r²SCAN+rVV10 gives the etch step ClF3(g) → ClF2 (near the surface, with no covalent bond to it) + F (on its neighbour N), with none of the surface's bonds parted, where the ClF2 is held as an anion (the first reaction of ClF3 near the Si-N back bond of (*N)SiF3; once the site has reacted with 2 HF; the site also has a dative bond to *NH2) on β-Si3N4(0001) with 6.0 NH2 and 6.0 NH per nm² (1.50 nm² cell) an atomic charge of the reacting N atom at the transition state from Bader analysis of -1.97 e, an atomic charge of the reacting Cl atom at the transition state from Bader analysis of 0.85 e and an atomic charge of the reacting F atom at the transition state from Bader analysis of -0.38 e.
r²SCAN+rVV10 predicts that the reaction [C6H6N]* + AlMe2(OiPr) → Me* + [C6H6N]AlMe(OiPr) (AlMe2(OiPr) = isopropoxodimethylaluminium) at a full inhibitor layer of aniline (bound by aniline + OH* → C6H6N* + H2O; 4.5 per nm²) on a-Al2O3 with a surface OH coverage of 7.2 per nm² (1.11 nm² surface unit cell) (remark: an unconfirmed saddle; one patch of a glass that a learned potential made; the slab has a lower form) has an atoms-in-molecules (AIM) charge of the reacting N atom at the transition state of -1.54 e and an atoms-in-molecules (AIM) charge of the reacting C atom at the transition state of -0.78 e.
r²SCAN+rVV10 predicts that the reaction [C6H5N]H* + WF6 → [C6H5N]WF5* + HF at a full inhibitor layer of aniline (bound by aniline → C6H6N* + ½ H2; 4.5 per nm²), less one molecule per cell, on bare TiN(100) slab (1.78 nm² surface unit cell) has an atoms-in-molecules (AIM) charge of the reacting N atom at the transition state of -1.36 e, an atoms-in-molecules (AIM) charge of the reacting H atom at the transition state of 0.68 e, an atoms-in-molecules (AIM) charge of the reacting W atom at the transition state of 2.89 e and an atoms-in-molecules (AIM) charge of the reacting F atom at the transition state of -0.74 e.
r²SCAN+rVV10 gives the reaction Ru(EtCp)(NC4H4) → Ru(EtCp)* + NC4H4* (Ru(EtCp)(NC4H4) = (ethylcyclopentadienyl)(pyrrolyl)ruthenium) at a full inhibitor layer of acetylacetone (enol) (bound by Hacac → C5H7O2* + ½ H2; 2.5 per nm²), less one molecule per cell, on clean Ru(0001) (1.57 nm² surface unit cell) (remark: the inhibitors move aside, over an unknown barrier) an atoms-in-molecules (AIM) charge of the reacting N atom at the transition state of -1.25 e.
r²SCAN+rVV10 predicts that the reaction CH3* + H* → CH2* + H2(g) (elimination from an adsorbed fragment; the group's H leaves with the other site's H) at two bonded surface atoms (Ga-CH3 and N-H) on otherwise clean (10-10)-oriented GaN surface (surface cell area 1.32 nm²) has a Bader partial charge of the reacting nitrogen atom at the transition state of -1.56 e and a Bader partial charge of the reacting carbon atom at the transition state of -0.31 e.
r²SCAN+rVV10 predicts that the reaction Mo(NMe2)4 → Mo(NMe2)3* + NMe2* (Mo(NMe2)4 = tetrakis(dimethylamido)molybdenum) at a full inhibitor layer of acetic acid (bound by AcOH → C2H3O* + O* + ½ H2; 3.9 per nm²) on bare Mo(110) (1.54 nm² cell) (remark: the inhibitors move aside, over an unknown barrier) has an atoms-in-molecules (AIM) charge of the reacting N atom at the transition state of -1.19 e.
r²SCAN+rVV10 gives the reaction [C7H17NO2Si]H* + Ru(EtCp)2 → [C7H17NO2Si]Ru(EtCp)* + EtCpH (Ru(EtCp)2 = bis(ethylcyclopentadienyl)ruthenium) at a full inhibitor layer of (3-aminopropyl)triethoxysilane (bound by APTES + H* → SiC7H18NO2* + C2H6O; 1.4 per nm²) on amorphous SiO2 with 4.1 OH per nm² (1.45 nm² cell) (remark: an unconfirmed saddle; one patch of a glass that a learned potential made; the slab has a lower form) an atoms-in-molecules (AIM) charge of the reacting N atom at the transition state of -1.05 e, an atoms-in-molecules (AIM) charge of the reacting H atom at the transition state of 0.25 e, an atoms-in-molecules (AIM) charge of the reacting Ru atom at the transition state of 0.82 e and an atoms-in-molecules (AIM) charge of the reacting C atom at the transition state of -0.11 e.
r²SCAN+rVV10 predicts that the reaction Ga(CH3)3(g) → Ga(CH3)2* + CH3* (dissociative adsorption; Ga(CH3)2 goes to the N rest atom and CH3 to the Al adatom) at an adatom and the nearest rest atom (bare Al and bare N) on Al-adatom-stabilized clean AlN(000-1)-(2×2) surface (surface cell area 1.00 nm²) has a Bader partial charge of the reacting nitrogen atom at the transition state of -2.30 e, a Bader partial charge of the reacting aluminum atom at the transition state of 2.45 e, a Bader partial charge of the reacting gallium atom at the transition state of 1.46 e and a Bader partial charge of the reacting carbon atom at the transition state of -0.62 e.
r²SCAN+rVV10 gives the reaction aniline → NHPh* + H* (by N-H scission) on clean Cu(110) (1.08 nm² surface unit cell) an atoms-in-molecules (AIM) charge of the reacting N atom at the transition state of -1.15 e and an atoms-in-molecules (AIM) charge of the reacting H atom at the transition state of 0.03 e.
r²SCAN+rVV10 gives the reaction [C4H12NSi]* + Ru(tmm)(CO)3 → [C4H12NSi]Ru(tmm)(CO)2* + CO (Ru(tmm)(CO)3 = tricarbonyl(trimethylenemethane)ruthenium) at a full inhibitor layer of bis(dimethylamino)dimethylsilane (bound by SiMe2(NMe2)2 + H* → SiC4H12N* + C2H7N; 1.7 per nm²), less one molecule per cell, on a-HfO2 with a surface OH coverage of 6.7 per nm² (1.19 nm² surface unit cell) (remark: an unconfirmed saddle; one patch of a glass that a learned potential made) an atoms-in-molecules (AIM) charge of the reacting N atom at the transition state of -1.41 e, an atoms-in-molecules (AIM) charge of the reacting Ru atom at the transition state of 0.87 e and an atoms-in-molecules (AIM) charge of the reacting C atom at the transition state of 1.09 e.